Simulation summary

Q: What does HSE06 (relaxed in HSE06) give for hydrogen interstitial (H_i) in a-In-Ga-Zn-O with In:Ga:Zn = 2:2:1 (remark: a learned potential made the glass; not checked against measurements; the RPA puts such levels lower in energy; some of its traps are shallow in r2SCAN, and may ionise in a larger cell)?
A: The σ of ε(+1/-1) over sites is 0.25 eV and the site-to-site variation (standard deviation) of the +1/-1 level, after any energetically favorable hop at each charge is 0.25 eV.

Task: estimate the DD-PBE0 result for the F_O defect in a-In-Zn-O (In/Zn = 1/3) (remark: a learned potential made the glass; not checked against measurements; some sites trap no further electrons; some of its traps are shallow in r2SCAN, and may ionise in a larger cell).
Answer: σ of ε(+1/-1) over sites 0.49 eV